r2SCAN meta-GGA run on Re2WRuNi2O12 (Cmmm) finished: density = 8.35 g/cm³, energy above competing phases = 65 meV/atom, cohesive energy = 5.66 eV/atom, states at Fermi level = 0.11 per eV per atom
r2SCAN meta-GGA run on In5Li3O9 (Cm) finished: density = 6.16 g/cm³, energy above competing phases = 63 meV/atom, cohesive energy = 4.35 eV/atom
r2SCAN+D4 run on Ta4S (P4/nmm) finished: density = 14.30 g/cm³, energy above competing phases = 31 meV/atom, states at Fermi level = 0.63 per eV per atom
r2SCAN meta-GGA run on ordered Hg0.5Cd0.5In3Ge3SbO14 (C2/m) finished: density = 7.30 g/cm³, energy above competing phases = 9 meV/atom, cohesive energy = 4.53 eV/atom
r2SCAN+rVV10 run on 2H-barium manganese trioxide (P6_3/mmc) finished: density = 5.98 g/cm³, energy above competing phases = 6 meV/atom, cohesive energy = 5.54 eV/atom; vs observed: BaMnO3 (β, hexagonal, P63/mmc): density = 6.07 g/cm³ (pycnometry)
r2SCAN meta-GGA run on AlZn2Hf (P4/mmm) finished: density = 8.68 g/cm³, energy above competing phases = -12 meV/atom, cohesive energy = 3.60 eV/atom, states at Fermi level = 0.27 per eV per atom
r2SCAN meta-GGA run on V2LaSr2O7 (C2/m) finished: density = 5.79 g/cm³, energy above competing phases = -10 meV/atom, cohesive energy = 6.23 eV/atom
r2SCAN+rVV10 run on GdCe2Rb5S8 (C2/m) finished: density = 3.96 g/cm³, energy above competing phases = 15 meV/atom, cohesive energy = 4.49 eV/atom
r2SCAN meta-GGA run on InZrSc2P2S2 (R-3m) finished: density = 4.26 g/cm³, energy above competing phases = 63 meV/atom, cohesive energy = 5.16 eV/atom, states at Fermi level = 0.19 per eV per atom
r2SCAN meta-GGA run on CaMgCdAs2 (P3m1) finished: density = 4.58 g/cm³, cohesive energy = 3.07 eV/atom
r2SCAN meta-GGA run on Pb2O3 (P21/c) finished: density = 8.66 g/cm³, energy above competing phases = 32 meV/atom, cohesive energy = 3.91 eV/atom; vs observed: density = 10.05 g/cm³ (monoclinic)
r2SCAN meta-GGA run on Er6Cu6BeSi5 (P31m) finished: density = 7.99 g/cm³, energy above competing phases = 25 meV/atom, states at Fermi level = 0.23 per eV per atom
r2SCAN+rVV10 run on La3CSb (Pm-3m) finished: density = 6.63 g/cm³, energy above competing phases = 58 meV/atom, cohesive energy = 5.36 eV/atom, states at Fermi level = 0.71 per eV per atom
r2SCAN meta-GGA run on Pb2In2PdNa (Cmcm) finished: density = 8.38 g/cm³, cohesive energy = 2.88 eV/atom, states at Fermi level = 0.29 per eV per atom
r2SCAN+U run on CaNiFeO9P2 (Pnma) finished: density = 3.64 g/cm³, energy above competing phases = 45 meV/atom
r2SCAN meta-GGA run on Be3ZnTe4 (P3m1) finished: density = 5.19 g/cm³, energy above competing phases = 29 meV/atom, cohesive energy = 3.21 eV/atom
r2SCAN meta-GGA run on PbPd2Lu2 (P4/mbm) finished: density = 12.02 g/cm³, energy above competing phases = -40 meV/atom, cohesive energy = 4.80 eV/atom, states at Fermi level = 0.52 per eV per atom
r2SCAN+rVV10 run on GaIn5Pt3Cs (Pmmn) finished: density = 9.02 g/cm³, cohesive energy = 4.00 eV/atom, states at Fermi level = 0.438 per eV per atom
r2SCAN meta-GGA run on Al2CaSiN4 (P2_1) finished: density = 3.22 g/cm³, energy above competing phases = 163 meV/atom, cohesive energy = 5.53 eV/atom
r2SCAN meta-GGA run on zirconium(IV) telluride (P-3m1) finished: density = 5.98 g/cm³, energy above competing phases = 113 meV/atom, cohesive energy = 4.36 eV/atom, states at Fermi level = 0.02 per eV per atom
r2SCAN meta-GGA run on AlCuMgLi (I-4m2) finished: density = 3.46 g/cm³, energy above competing phases = 25 meV/atom, cohesive energy = 2.88 eV/atom, states at Fermi level = 0.20 per eV per atom
rev-vdW-DF2 run on Rb2LiCuSeS (Pmm2) finished: density = 4.12 g/cm³, energy above competing phases = 69 meV/atom
r2SCAN meta-GGA run on Zn3RuMg2 (R-3m) finished: density = 6.09 g/cm³, energy above competing phases = -78 meV/atom, cohesive energy = 2.59 eV/atom, states at Fermi level = 0.33 per eV per atom
DFT (PBEsol) run on BeNb3Hf2GeSi2 (Pnma) finished: density = 8.97 g/cm³, energy above competing phases = 9 meV/atom, states at Fermi level = 0.30 per eV per atom